With r2SCAN+rVV10, we obtain for C2H8BrN (C2/c, no. 15) an effective mass mn* for electrons 17° away from the c axis of 0.88 mₑ, a me* (17° from a*) of 1.1 mₑ and an effective electron mass in the b direction of 1.3 mₑ. With r²SCAN, we obtain for KPtAgH6 (P312, no. 149) a me* in the ab plane of 0.86 mₑ and a me* along c of 0.72 mₑ. Calculations on TmCuB5O10 (Ibam, no. 72) with r²SCAN yield an effective electron mass in the b direction of 26 mₑ and a me* along c of 39 mₑ. Calculations on TlF4 (C2/m, no. 12) with r2SCAN+rVV10 yield an effective mass mn* for electrons 15° away from the c axis of 1.1 mₑ and an electron effective mass perpendicular to that direction of 0.64 mₑ. With r2SCAN+rVV10, we obtain for HgNbI6 (C2/m, no. 12) an effective mass mn* for electrons 13° away from the c axis of 1.0 mₑ and an electron effective mass perpendicular to that direction of 2.3 mₑ. Calculations on CaVO(AsO4) (P2_1, no. 4) with r²SCAN yield an a-axis electron effective mass of 0.58 mₑ. Calculations on HfVI6 (P-31m, no. 162) with r2SCAN+U+rVV10 yield a me* in the ab plane of 13 mₑ and a me* along c of 1.0 mₑ. With r²SCAN, we obtain for Na5GeAs3 (P21/c) an effective electron mass in the b direction of 0.58 mₑ, an effective mass of electrons along the ab-plane normal of 0.65 mₑ and an a-axis electron effective mass of 5.0 mₑ. With r2SCAN+U, we obtain for NiB2S4O16 (C2/c, no. 15) an effective electron mass in the b direction of 2.7 mₑ. Calculations on RbSeF5 (Pnma, no. 62) with r²SCAN yield an a-axis electron effective mass of 0.95 mₑ, an effective electron mass in the b direction of 1.3 mₑ and a me* along c of 1.9 mₑ. With r2SCAN+rVV10, we obtain for Tl2CaGeBr6 (R3) a me* in the ab plane of 1.1 mₑ and a me* along c of 0.87 mₑ. Calculations on LiCdPdF6 (P4_2nm, no. 102) with r²SCAN yield a me* in the ab plane of 1.9 mₑ and a me* along c of 19 mₑ.